VPt<sub>2</sub>S<sub>6</sub> (R-3), spins alternating (0001) planes by DFT (r2SCAN) (remark: doubtful: it includes the strain energy of another functional's geometry) → total energy referenced to the ferromagnetically initialised calculation 12.80 meV per V atom
Sn<sub>2</sub>PtSe<sub>6</sub> (C2/m), -1% biaxial strain in the (001) plane by r²SCAN+rVV10 → d<sub>max</sub> from Sn to its first coordination shell 2.718 Å, strain perpendicular to the (001) plane 0.919 %
Ba4CuAuAs2 (P4/mmm) by DFT (r2SCAN) → m<sub>e</sub>* 0.17 m₀
Mn<sub>2</sub>PtNi<sub>6</sub> (C2/m) by DFT (r2SCAN) → magnetization M 1.34 μ_B/atom
C<sub>22</sub>H<sub>18</sub>N<sub>4</sub>O<sub>6</sub>S<sub>2</sub> (P2<sub>1</sub>/c), +1.5% uniaxial strain along [100] by r²SCAN+D3(BJ) → theoretical smallest valence-to-conduction band gap at the same k-point 1.599 eV
Ta<sub>4</sub>Si<sub>3</sub>P (R-3m) by hybrid DFT (HSE06) → E<sub>f</sub> -0.22 eV/atom
Ba<sub>3</sub>CaTe<sub>2</sub>Se<sub>2</sub> (Imm2) by DFT (r2SCAN) → m<sub>e</sub>* 0.41 m₀
Co<sub>2</sub>C (Pnnm) by r²SCAN+SOC → density of states within about 0.2 eV of the Fermi energy 0.877 states/eV per atom
Mn<sub>2</sub>HfZr<sub>2</sub>S<sub>8</sub> (C2/m) by LDA (VWN) → magnetization M 0.73 μ_B/atom
RuIrO<sub>4</sub> (Pmn2<sub>1</sub>), -1.2% biaxial strain in the (001) plane by MS1 → cell volume per atom 10.5 Å³/atom
CaSb<sub>2</sub>RuO<sub>6</sub> (R3) by SevenNet-0 (machine-learned potential) → cell volume per atom 14.5 Å³/atom
Ba<sub>3</sub>MoO<sub>6</sub> (C2/m) by hybrid DFT (HSE06) → theoretical band gap E<sub>g</sub> 3.37 eV
MnPt<sub>3</sub>O<sub>8</sub> (R-3m) by r²SCAN+rVV10 → E<sub>f</sub> -0.94 eV/atom
Pb<sub>2</sub>AlNbO<sub>6</sub> (Fm-3m) by hybrid DFT (HSE06) → crystallographic density D<sub>x</sub> 8.731 g cm⁻³, average nearest-neighbor distance ⟨d<sub>NN</sub>⟩ 2.103 Å, cell length a 7.827 Å, average Pb-site bond length (12 nearest neighbors) 2.767 Å
Ag2TiWO6 (R3) by CHGNet 0.3.0+D3(BJ) (machine-learned potential) → lowest zone-center optical phonon frequency (negative if imaginary) 56.64 cm^-1
RbMgAs (P4/nmm) by TASK → hole effective mass (harmonic mean over directions) 0.751 m₀
C<sub>6</sub>H<sub>11</sub>NO<sub>2</sub> (P-1), +1% uniaxial strain along [010] by r²SCAN+D3(BJ) (remark: doubtful: a label or description may not fit the structure that was computed) → average lateral strain -0.255 %
Sr2ZrTaO6 (Fm-3m), -1.5% uniaxial strain along [110], other dimensions held by r²SCAN+SOC → density of states within about 0.2 eV of the Fermi energy 0.193 states/eV per atom
HfSe (P6<sub>3</sub>/mmc) by PET-OMat-S (machine-learned potential) → E<sub>f</sub> -1.07 eV/atom
TiNbSnS6 (P-31c) by r²SCAN+D3(BJ) → crystallographic density D<sub>x</sub> 3.970 g cm⁻³, average nearest-neighbor distance ⟨d<sub>NN</sub>⟩ 2.465 Å, cell length a 6.178 Å, c 11.44 Å, average Ti-site bond length (6 nearest neighbors) 2.449 Å
SnSi<sub>2</sub>O<sub>6</sub> (C222), C222 order with 33% unlike pairs by hybrid DFT (HSE06) → theoretical band gap E<sub>g</sub> 4.57 eV
C<sub>9</sub>H<sub>7</sub>Bi<sub>3</sub> (P-1) by BEEF-vdW (remark: doubtful: it includes the strain energy of another functional's geometry) → E<sub>f</sub> 0.40 eV/atom
Sr2TeSeV4O16 (C2/m) by ωB97X → theoretical band gap E<sub>g</sub> 7.18 eV
L10 NiFe, +1.12% shear strain between [001] and [100] by EAM (force field) → strain energy E<sub>s</sub> 1.338 meV/atom, shearing stress 3.703 GPa
TaNb2MoW12 (Fmmm) by BEEF-vdW → theoretical band gap E<sub>g</sub> 0.00 eV
MnAu<sub>2</sub> (I4/mmm) by HISS → theoretical band gap E<sub>g</sub> 0.00 eV
Hf<sub>4</sub>TiMo (Amm2) by WC → density of states within about 0.2 eV of the Fermi energy 1.214 states/eV per atom
RbCrI<sub>3</sub> (C2/m), spins alternating (001) planes by DFT (r2SCAN) (remark: doubtful: it includes the strain energy of another functional's geometry) → E − E(FM start) -17.31 meV per Cr atom
Ca<sub>3</sub>Fe<sub>2</sub>O<sub>5</sub>Br<sub>2</sub> (I4/mmm), on the lattice of Ca3Fe2O5Cl2 by WC → magnetization M 0.63 μ_B/atom
Pt<sub>3</sub>Cu<sub>2</sub>Zn<sub>3</sub> (Immm) by DFT (r2SCAN) → E<sub>f</sub> -0.42 eV/atom
TiCr2 (Fd-3m), +2.4% uniaxial strain along [111], other dimensions held by DFT (r2SCAN) → uniaxial stress σ (positive in tension) 7.452 GPa
NiAu (R-3m) by AM05 → cell volume per atom 13.9 Å³/atom